First-principles data

Q: What does optB88-vdW//rev-vdW-DF2 give for the reaction Rh(cod)(Cp)* → Rh(cyclo[CCHCHCHCH])(cod)* + H* on Rh(111) precovered with 1.3 (Cp) per nm² (1.57 nm² cell, cod: 1,5-cyclooctadiene) (remark: the same calculation in rev-vdW-DF2 missed its lab check on clean surfaces' barriers)?
A: The activation barrier from the adsorbed reactant is 0.21 eV and the energy of the transition state less that on the clean surface, both relative to the gas is 0.05 eV.

Q: What does RPBE//rev-vdW-DF2 give for the breakup of surface-bound SiCl2I into surface-bound SiClI and Cl fragments on (021)-oriented, Si-terminated C49 TiSi2 (crystal axes chosen so that a < c < b) (remark: the surface itself rearranges; a bond is so stretched that an adsorbate may be little more than its pieces; the barrier may be far too high, as the path may not begin at the reactant's lowest pose)?
A: The activation barrier from the adsorbed reactant is 0.36 eV.

Q: What does optB88-vdW//rev-vdW-DF2 give for the dissociation step *SiH3OH → *SiH3 + *OH on the (321) facet of Mo (remark: the same calculation in rev-vdW-DF2 missed its lab check; it probably has a faster way to split)?
A: The activation barrier from the adsorbed reactant is 0.27 eV and the energy of the transition state relative to the gas-phase reactant is -1.98 eV.

Task: estimate the rev-vdW-DF2 result for the reaction Cu(hfac)* → Cu(CF3C(O)CC(CF3)O)* + H* on Al-terminated θ-CuAl2(001) (hfac: hexafluoroacetylacetonate) (remark: this method missed its lab check; the barrier may be too low, as DFT didn't follow the whole path).
Answer: activation barrier from the adsorbed reactant 2.15 eV

Q: What does RPBE//rev-vdW-DF2 give for the reaction TiCpCl2* → TiCpCl* + Cl* on N/Ti-terminated TiN(100)?
A: The activation barrier from the adsorbed reactant is 0.71 eV.

Task: estimate the rev-vdW-DF2 result for the reaction CHCHCHC* → CHCHC* + CH* on Co/Si-terminated CoSi(100) (remark: this method missed its lab check).
Answer: activation barrier from the adsorbed reactant 1.50 eV

Q: What does optB88-vdW//rev-vdW-DF2 give for the dissociation of adsorbed Rh(C2H4) into adsorbed Rh and adsorbed C2H4 on the mixed Al/Rh-terminated RhAl(110) surface (remark: the same calculation in rev-vdW-DF2 missed its lab check)?
A: The activation barrier from the adsorbed reactant is 0.69 eV.

Q: What does rev-vdW-DF2 give for the dissociation step *CHCO → *CH + *CO on the (10-11) facet of Ru (remark: this method missed its lab check)?
A: The activation barrier from the adsorbed reactant is 0.44 eV.

Q: What does optB88-vdW//rev-vdW-DF2 give for dissociation of adsorbed MoO2Br into MoOBr* and O* on Si-terminated Mo3Si(110) (remark: the same calculation in rev-vdW-DF2 missed its lab check)?
A: The activation barrier from the adsorbed reactant is 0.76 eV.

Q: What does r²SCAN+rVV10//rev-vdW-DF2 give for *CH3CH2CH2 → *CH3CHCH2 + *H over Ir(211) (remark: the same calculation in rev-vdW-DF2 missed its lab check)?
A: The activation barrier from the adsorbed reactant is 0.16 eV.

Task: estimate the RPBE//rev-vdW-DF2 result for the reaction Ru(cyclo[CH2CHCHCHCHCH])* → Ru* + cyclo[CH2CHCHCHCHCH]* on Al-terminated RuAl(100) (remark: DFT didn't follow the whole path).
Answer: activation barrier from the adsorbed reactant 2.39 eV

Task: estimate the r²SCAN+rVV10//rev-vdW-DF2 result for the reaction Ru(dmbd)(CO)3* → Ru(CH3C(CH)C(CH2)CH3)(CO)3* + H* on Ru/Si-terminated CsCl-type RuSi(110) (dmbd: 2,3-dimethylbutadiene) (remark: the same calculation in rev-vdW-DF2 missed its lab check; the barrier may be too low, as DFT didn't follow the whole path).
Answer: activation barrier from the adsorbed reactant 1.09 eV and energy of the transition state relative to the gas-phase reactant 0.09 eV